Computed values

Sr-Ir-Co-Pt compound Sr8Ir4CoPt3 (#160) by SevenNet-0 (machine-learned potential) -> E_form -0.36 eV per atom